Calculated properties

When rhombohedral MgZnO2 (No. 166) is calculated with LDA (remark: doubtful: it includes the strain energy of another functional's geometry), the total energy with respect to the C2/m-ordered phase is 8.350 meV per atom.

When monoclinic HfNbN2 (No. 10) is calculated with AM05 (remark: doubtful: it includes the strain energy of another functional's geometry), the total energy with respect to the C2/m-ordered phase is 40.76 meV per atom.

We ran MACE-MPA-0 (machine-learned potential) on triclinic Li2CoTiO4 (No. 1) (Cm-ordered) and found that its total energy with respect to the C2/m-ordered phase is -2.981 meV per atom.

When Sr2HfZrO6 (Pmna) is calculated with GGA-PBEsol (remark: doubtful: it includes the strain energy of another functional's geometry), the total energy with respect to the C2/m-ordered phase is -0.182 meV per atom.

We ran PET-OMAD-S (machine-learned potential) on monoclinic Hf2CN (No. 8) and found that its total energy with respect to the C2/m-ordered phase is -8.841 meV per atom.